Computed values

Task: estimate the HSE06 result for Zr-site Ti in monoclinic zirconium oxide (charge -2, spin 1, about C1 symmetry, nucleus: O with 3 Zr at 2.12 to 2.18 Å and 1 Ti at 2.35 Å, 2.35 Å from the atom with the most spin).
Answer: smallest-magnitude principal value of the ¹⁷O hyperfine tensor -0.48 MHz, principal component of A(¹⁷O) with the second-largest magnitude 0.68 MHz, ¹⁷O A-tensor eigenvalue of largest magnitude 2.21 MHz and core spin-polarisation contribution to A_iso(¹⁷O) 0.33 MHz

Q: What does HSE06 give for Si-site Ag in low quartz (silicon(IV) oxide) (charge -2, spin 1/2, about C2 symmetry, nucleus: O with 2 Si at 1.62 to 1.65 Å, 4.43 Å from the atom with the most spin, mean of 2 alike)?
A: The smallest-magnitude principal value of the ¹⁷O hyperfine tensor is -0.02 MHz, the principal component of A(¹⁷O) with the second-largest magnitude is -0.09 MHz, the ¹⁷O A-tensor eigenvalue of largest magnitude is -5.24 MHz and the core spin-polarisation contribution to A_iso(¹⁷O) is 1.32 MHz.

Q: What does HSE06 give for the complex formed by N in an interstitial position and H in an interstitial position in monoclinic hafnium dioxide (charge -1, spin 1/2, about C1 symmetry, nucleus: O with 4 Hf at 2.10 to 2.28 Å and 1 H at 2.20 Å, 2.58 Å from the atom with the most spin) (remark: this charge is never the stable one)?
A: The smallest-magnitude principal value of the ¹⁷O hyperfine tensor is -6.98 MHz, the principal component of A(¹⁷O) with the second-largest magnitude is -7.06 MHz, the ¹⁷O A-tensor eigenvalue of largest magnitude is -15.5 MHz and the core spin-polarisation contribution to A_iso(¹⁷O) is 1.95 MHz.

Q: What does HSE06 give for the complex formed by an Al monovacancy and Al-site C in α-aluminium oxide (R-3c) (charge +3, spin 5/2, about C1 symmetry, nucleus: O with 3 Al at 1.86 to 1.94 Å, 4.12 Å from the atom with the most spin, mean of 2 alike)?
A: The smallest-magnitude principal value of the ¹⁷O hyperfine tensor is 14.4 MHz, the principal component of A(¹⁷O) with the second-largest magnitude is 14.6 MHz, the ¹⁷O A-tensor eigenvalue of largest magnitude is -57.6 MHz and the core spin-polarisation contribution to A_iso(¹⁷O) is 20.2 MHz.

Task: estimate the HSE06 result for the complex formed by F in an interstitial position and Ga-site Al in monoclinic indium gallium zinc oxide (P2/m) (Ga and Zn ordered in rows, charge +2, spin 3/2, about C1 symmetry, nucleus: O with 1 Ga at 1.91 Å and 2 Zn at 2.04 Å, 5.87 Å from the atom with the most spin).
Answer: smallest-magnitude principal value of the ¹⁷O hyperfine tensor 18.9 MHz, principal component of A(¹⁷O) with the second-largest magnitude 18.9 MHz, ¹⁷O A-tensor eigenvalue of largest magnitude -90.2 MHz and core spin-polarisation contribution to A_iso(¹⁷O) 31.4 MHz